First-principles data

Task: estimate the r2SCAN result for Bi at the Se position (next to 3 In and 1 Mg) in MgMnIn$_{4}$Se$_{8}$ [R3m, #160] (1 in 16) (remark: not the ground state).
Answer: unit cell dimension a 8.037 Å, unit-cell parameter c 19.83 Å, mean dopant-site bond length (CN = 4) 2.937 Å and relative change in volume per atom 2.122 %

Task: estimate the r2SCAN result for CrAu$_{6}$In [P4/mmm, #123] (remark: not the ground state).
Answer: near-Fermi-level density of states (DOS, window half-width ≈ 0.4 eV) 0.366 states/eV per atom, near-E$_{F}$ spin polarization 6.83 % and largest single-site spin moment (m$_{max}$) 4.001 Bohr magnetons

Task: estimate the r2SCAN result for a NaCoNi$_{2}$O$_{6}$(010) slab [C2/m, #12] (12.5 Å film).
Answer: ⟨d$_{NN}$⟩ 1.894 Å, slab thickness d between the centres of the outermost atoms 10.90 Å and shortest interatomic distance 1.783 Å

Q: What does PBEsol give for MnVCo$_{4}$Sn$_{6}$ [Immm, #71]?
A: The E$_{form}$ is -0.10 eV/atom.

Q: What does PBEsol give for a LaAgZn$_{2}$(110) slab [Fm-3m, #225] (7.2 Å film)?
A: The work function is 3.35 eV.

Q: What does HSE06 give for the (100) surface of MgCdS2 [P-4m2] (18.3 Å film)?
A: The electron affinity is 3.65 eV.

Q: What does HSEsol give for vanadium at the Ti position (site 2 of 2) in AgCrTiS$_{4}$ [P2, #3] (1 in 4)?
A: The computed largest eigenvalue gap in the neighborhood of the Fermi level is 0.684 eV, the computed E$_{LUMO}$ − E$_{HOMO}$ is 0.684 eV, the net spin magnetic moment per cell is 13 Bohr magnetons and the largest single-site spin moment (m$_{max}$) is 2.897 Bohr magnetons.

Q: What does PBEsol+DMFT give for a RuWO$_{5}$(110) slab [Pmma, #51] (4.0 Å film)?
A: The computed bandgap is 0.00 eV.

Task: estimate the r2SCAN+D3(BJ)-ATM result for a SrInN(100) slab [P4/nmm, #129] (9.6 Å film).
Answer: specific surface energy 1.03 J/m^2

Q: What does SCAN give for Fe at the Si position in ZnIn$_{2}$SiO$_{6}$ [R-3, #148] (1 in 4)?
A: The computed largest eigenvalue gap in the neighborhood of the Fermi level is 1.138 eV and the computed E$_{LUMO}$ − E$_{HOMO}$ is 0.000 eV.

Task: estimate the MACE-MPA-0 (machine-learned potential) result for TaSe$_{4}$ [P4/mcc, #124].
Answer: E$_{form}$ -0.52 eV/atom

Q: What does PBEsol give for RaSr2NiO5 [Immm]?
A: The average volume per atom is 14.4 Å^3/atom.

Task: estimate the SevenNet-0 (machine-learned potential) result for MgY$_{2}$CoO$_{6}$ [R-3, #148] (remark: without LO-TO splitting).
Answer: maximum zone-center phonon frequency (no LO-TO splitting) 578 1/cm

Q: What does HSE06 give for ordered Sn$_{2.5}$Si$_{0.5}$N$_{4}$ [Pm, #6]?
A: The mean nearest-neighbour (NN) distance of silicon for a coordination number of 4 is 1.811 Å and the mean nearest-neighbour (NN) distance of tin for a coordination number of 4 is 2.024 Å.

Task: estimate the LDA result for a neutral H interstitial in La2ScZn [P4mm] (32-atom cell).
Answer: near-Fermi-level density of states (DOS, window half-width ≈ 0.4 eV) 1.186 states/eV per atom

Task: estimate the r2SCAN result for K$_{4}$As$_{3}$PH$_{4}$ [P1, #1] (remark: doubtful: it includes the strain energy of another functional's geometry).
Answer: mixing energy relative to KPH and KAsH in the P1 structure 3.183 meV per atom